DFT results

[transition-state theory on optB88-vdW//r²SCAN+rVV10 (no better than guessing on published processes)] bare W(110) vs. amorphous Si3N4, NH2 and NH densities 4.3 and 4.3 nm⁻², initial uptake of WCl5 after the inhibitor acetic acid (100 Pa; a layer with a one-molecule gap in each cell wherever it stays), at 10 Pa precursor (remark: r2SCAN+rVV10 missed its lab check on sticking probabilities; first steps on ideal surfaces, not a film's selectivity; one patch of a glass that a learned potential made; the limits are for a further step that takes 1 s or no time; the slab has a lower form; this approach missed its lab check on selectivity; uptake on Si3N4 is rough; uptake on W(110) is rough): lower bound on log10(r_uptake on W(110) / r_uptake on Si3N4) at 250 °C = -7.5, lower bound on log10(r_uptake on W(110) / r_uptake on Si3N4) at 400 °C = -5.7, upper limit of the log10 uptake-rate ratio W(110)/Si3N4 at 250 °C = -6.0, upper limit of the log10 uptake-rate ratio W(110)/Si3N4 at 400 °C = -4.6